Sc3Se, (001)-oriented film, about 8 Å thick, with In for the outermost Sc; DFT-PBEsol; work function 3.9 eV